{"formula": "Li2RhSi2", "sg": "R-3m", "xc": "r2SCAN", "d_NN(Li–Li) [Å]": 2.48, "shortest Rh–Si bond length [Å]": 2.49}
{"formula": "monoclinic BaCrThN4", "sg": "P2_1/m", "xc": "r2SCAN", "electron m* (∥ b) [m_e]": 1.2, "m_e* (4° from [001]) [m_e]": 1.3, "electron effective mass at 4° from the normal to the bc plane [m_e]": 12}
{"formula": "orthorhombic HfTa5Nb6", "sg": "Immm", "xc": "r2SCAN", "average atomic basin volume of hafnium from Bader analysis [Å³]": 16.1, "average atomic basin volume of tantalum from Bader analysis [Å³]": 19.3, "average atomic basin volume of niobium from Bader analysis [Å³]": 17.9}
{"formula": "BaIrB", "sg": "P4/nmm", "xc": "r2SCAN+rVV10", "absolute value of eQV_zz/h at the boron nucleus [MHz]": 0.956, "highest B NQR frequency [MHz]": 0.478}
{"formula": "orthorhombic Y8Mg", "sg": "Fmmm", "xc": "r2SCAN", "d_NN(Y–Y) [Å]": 3.51, "shortest Y–Mg bond length [Å]": 3.54}
{"formula": "orthorhombic AgSbOS", "sg": "Pbcm", "xc": "r2SCAN", "electron band mass [m_e]": 0.65}
{"formula": "tetragonal URhGeO", "sg": "P4/nmm", "xc": "r2SCAN", "atomic volume [A^3/atom]": 16.7}
{"formula": "hexagonal ordered ZrSb0.5P0.5", "sg": "P6_3/mmc", "xc": "r2SCAN", "reflectance trough wavelength [nm]": 470, "reflectance at the dip minimum [%]": 43}